Formula  Space group  Case  Method  Remark  Result
monoclinic hafnium(IV) oxide  -  Te replacing O, charge +1, spin 1/2, on the O site with 3 Hf at a mean 2.08 Å, about C1 symmetry, nucleus: O with 3 Hf at 2.05 to 2.16 Å, 3.18 Å from the atom with the most spin  PBEsol on HSE06 geometries  this charge is never the stable one  ¹⁷O A$_{iso}$ -7.51 MHz; A$_{dip}$(¹⁷O) (A∥ = A$_{iso}$ + 2A_dip) -3.28 MHz; quadrupolar coupling constant χ of oxygen-17 -0.79 MHz; spin-up minus spin-down electron count in the atom's Voronoi cell 0.033 electrons
alpha-aluminum(III) oxide  R$\bar{3}$c  Rh replacing Al, charge -1, spin 1/2, about C1 symmetry, nucleus: O with 3 Al at 1.81 to 1.94 Å and 1 Rh at 2.03 Å, 2.03 Å from the atom with the most spin, mean of 2 alike  DFT-HSE06  -  ¹⁷O A$_{iso}$ -10.1 MHz; A$_{dip}$(¹⁷O) (A∥ = A$_{iso}$ + 2A_dip) -2.14 MHz; quadrupolar coupling constant χ of oxygen-17 2.74 MHz; EFG asymmetry parameter η 0.82; spin-up minus spin-down electron count in the atom's Voronoi cell 0.008 electrons; integrated s spin density inside the atomic PAW sphere 0.001 electrons
monoclinic ZrO2  P21/c  Nb on Zr's site next to interstitial O, charge -2, spin 1/2, about C1 symmetry, nucleus: O with 2 Zr at 2.03 to 2.13 Å and 1 Nb at 2.06 Å, 2.06 Å from the atom with the most spin  DD-PBE0 on HSE06 geometries  -  ¹⁷O A$_{iso}$ 3.05 MHz; A$_{dip}$(¹⁷O) (A∥ = A$_{iso}$ + 2A_dip) -4.11 MHz; quadrupolar coupling constant χ of oxygen-17 -1.69 MHz; spin-up minus spin-down electron count in the atom's Voronoi cell 0.037 electrons